Within r2SCAN shifted to the HSE06 gap, Ti2GeO6 (P42/mnm) is found to have a direct optical absorption onset E$_{onset}$ at 1 μm⁻¹ of 3.91 eV, a calculated E$_{onset}$ − E$_{g}$ of 0.93 eV, a direct optical absorption onset E$_{onset}$ at 10 μm⁻¹ of 4.42 eV, a direct contribution to the absorption coefficient at 589 nm of 0.00 per μm and a theoretical maximum power conversion efficiency of a 0.5 μm thick solar cell from direct absorption of 0.4 %. Within r2SCAN, tetragonal Hf-Mn-Al compound HfMnAl$_{2}$ (P4/mmm) is found to have an occupation n_5d per Hf atom of 3.5, a hafnium 5d band centre (filled states only, Fermi level at zero) of -2.21 eV, an occupation n_3d per Mn atom of 5.6, a manganese 3d band centre (filled states only, Fermi level at zero) of -2.77 eV, an occupation n_3p per Al atom of 2.3 and an aluminum 3p band centre (filled states only, Fermi level at zero) of -3.27 eV. BaCaGaF7 (P2/c) was studied in r2SCAN, where its mean atoms-in-molecules (AIM) charge on Ba equals 1.76 e, its mean atoms-in-molecules (AIM) charge on Ca equals 1.70 e, its mean atoms-in-molecules (AIM) charge on Ga equals 2.18 e and its mean atoms-in-molecules (AIM) charge on F equals -0.81 e. Within r2SCAN, monoclinic Ba-Pt-Sn compound Ba$_{4}$PtSn (C2/c) is found to have a Drude plasma frequency of 1.44 eV, an rms Fermi velocity ⟨v_F²⟩^(1/2) of 2.17 ×10⁵ m/s, a bulk resistivity × electron mean free path of 58.3 ×10⁻¹⁶ Ω m², a minimum plasma frequency of 1.18 eV, a largest intraband plasma frequency of 1.74 eV and a resistivity–mean free path product along the best axis of 45.6 ×10⁻¹⁶ Ω m². Within r2SCAN, trigonal manganese copper antimonide (MnCuSb$_{2}$) (P-3m1) is found to have a L* (CIELAB colour) of 86, a CIELAB red-green coordinate a* of -3, a b* coordinate in CIELAB colour space of 6 and a chroma (C*$_{ab}$) of 7. monoclinic magnesium vanadium oxide (MgV$_{4}$O$_{8}$) (C2) was studied in r2SCAN+U, where its electron band mass equals 5.20 m₀. cubic Ho-Cu-Al compound Ho$_{6}$Cu$_{16}$Al$_{7}$ (Fm-3m) was studied in r2SCAN, where its Cu–Al nearest-neighbor distance equals 2.50 Å and its Ho–Cu nearest-neighbor distance equals 2.91 Å. Within r2SCAN, monoclinic Sc-Co-Au compound Sc$_{4}$CoAu (C2/c) is found to have a density of electronic states at ε$_{F}$ of 0.87 per eV per atom. Within HSE06, monoclinic PdC$_{10}$N$_{2}$H$_{10}$Cl$_{4}$ (C2/m) is found to have a calculated bandgap of 2.49 eV. Within r2SCAN, monoclinic CaSeO$_{4}$ (P2$_{1}$/c) is found to have an enthalpy of formation of -1.78 eV/atom. In experiments on CaSeO4 (phase not stated), the formation enthalpy is -265.25 kcal/mol (298 K). Within r2SCAN, Hf4InC2Bi (P-6m2) is found to have a 450 nm reflectance of 47 %, a 550 nm reflectance of 52 %, a 633 nm reflectance of 52 % and a 650 nm reflectance of 53 %. Within r2SCAN shifted to the HSE06 gap, NaFeNbS3 (P21/m) is found to have a refractive index for 589 nm light polarised parallel to the b-axis of 3.22, a refractive index at 589 nm in a direction 24° from the a axis of 2.70 and a refractive index (589 nm, 45° from c) of 4.02. Within r2SCAN, Hf6ZnIn (P4/mmm) is found to have an interband ε$_{2}$ averaged over 800–2500 nm of 49. PbIn2Br4 (C2/m) was studied in r2SCAN+rVV10, where its effective mass of conduction electrons along a direction inclined 11° to the reciprocal lattice vector a* equals 0.15 m₀, its conduction-band effective mass along b equals 0.22 m₀ and its m$_{e}$* at 11° from c equals 0.56 m₀. Within r2SCAN+rVV10, monoclinic CuBrCl (Cm) is found to have a hole effective mass along the c axis of 1.6 m₀ and a hole effective mass along [010] of 2.1 m₀. tetragonal calcium palladium indium germanide (Ca$_{2}$Pd$_{4}$InGe$_{3}$) (P-4m2) was studied in r2SCAN, where its 450 nm reflectance equals 52 %, its 550 nm reflectance equals 70 %, its 633 nm reflectance equals 71 % and its 650 nm reflectance equals 70 %.